LiTbMgHg$_4$ (space group I$\bar{4}$m2, #119)
functional: DFT (PBEsol)
mass density: 11.36 g/cm^3
DOS(E$_F$): 0.31 per eV per atom

Mg3Cr2N6 (space group P1)
functional: DFT (r2SCAN)
mass density: 3.02 g/cm^3
formation energy ΔE$_{cp}$ relative to the most competing phases: 224 meV/atom
cohesive energy (E$_{coh}$): 4.29 eV per atom

I$_2$O$_5$ (space group Fdd2, #43)
functional: r2SCAN+D4
mass density: 4.90 g/cm^3
formation energy ΔE$_{cp}$ relative to the most competing phases: 19 meV/atom
experiment: I2O5 (P21/c): density 4.98 g/cm³ (298 K)

SrCd$_2$As$_2$ (space group P$\bar{3}$m1, #164)
functional: r2SCAN+rVV10
mass density: 6.03 g/cm^3
formation energy ΔE$_{cp}$ relative to the most competing phases: -93 meV/atom
cohesive energy (E$_{coh}$): 2.93 eV per atom

CsTlCl$_3$ (space group P2$_1$/c, #14)
functional: r2SCAN+rVV10
mass density: 4.39 g/cm^3
formation energy ΔE$_{cp}$ relative to the most competing phases: 13 meV/atom
cohesive energy (E$_{coh}$): 3.04 eV per atom

Sr$_2$CoIrO$_6$ (space group C2/m, #12)
functional: DFT (r2SCAN)
mass density: 7.20 g/cm^3
formation energy ΔE$_{cp}$ relative to the most competing phases: 4 meV/atom
cohesive energy (E$_{coh}$): 5.21 eV per atom
DOS(E$_F$): 0.07 per eV per atom

La$_6$N$_2$TeI$_2$ (space group C2/m, #12)
functional: r2SCAN+rVV10
mass density: 6.64 g/cm^3
formation energy ΔE$_{cp}$ relative to the most competing phases: 9 meV/atom
cohesive energy (E$_{coh}$): 5.04 eV per atom
DOS(E$_F$): 0.31 per eV per atom

AcCl$_2$F (space group P6$_3$/mmc, #194)
functional: rev-vdW-DF2
mass density: 5.12 g/cm^3
formation energy ΔE$_{cp}$ relative to the most competing phases: 43 meV/atom

KMn2Zn2As3 (space group Pmma)
functional: DFT (r2SCAN)
mass density: 4.78 g/cm^3
formation energy ΔE$_{cp}$ relative to the most competing phases: 11 meV/atom
cohesive energy (E$_{coh}$): 2.84 eV per atom

LiVNi$_2$Sb$_2$ (space group R3m, #160)
functional: DFT (PBEsol)
mass density: 7.19 g/cm^3

beta-Ag$_3$VO$_4$
functional: DFT (r2SCAN)
mass density: 6.00 g/cm^3
formation energy ΔE$_{cp}$ relative to the most competing phases: 37 meV/atom
cohesive energy (E$_{coh}$): 4.31 eV per atom

CsSrCl$_3$ (space group Imma, #74)
functional: DFT (PBE)
mass density: 2.96 g/cm^3
formation energy ΔE$_{cp}$ relative to the most competing phases: -15 meV/atom
cohesive energy (E$_{coh}$): 3.68 eV per atom

Hf$_2$NiPt (space group Pmma, #51)
functional: DFT (r2SCAN)
mass density: 14.57 g/cm^3
formation energy ΔE$_{cp}$ relative to the most competing phases: 28 meV/atom
cohesive energy (E$_{coh}$): 6.60 eV per atom
DOS(E$_F$): 0.49 per eV per atom

BaTiSe3 (space group C2221)
functional: DFT (r2SCAN)
mass density: 5.31 g/cm^3
formation energy ΔE$_{cp}$ relative to the most competing phases: 12 meV/atom
cohesive energy (E$_{coh}$): 4.62 eV per atom
DOS(E$_F$): 0.05 per eV per atom

Gd$_2$Pd$_2$Tl (space group P4/mbm, #127)
functional: DFT (r2SCAN)
mass density: 10.73 g/cm^3
cohesive energy (E$_{coh}$): 4.45 eV per atom
DOS(E$_F$): 0.53 per eV per atom

lithium cobalt arsenate (space group Cmcm, orthorhombic)
functional: r2SCAN+U
mass density: 4.57 g/cm^3
formation energy ΔE$_{cp}$ relative to the most competing phases: 0 meV/atom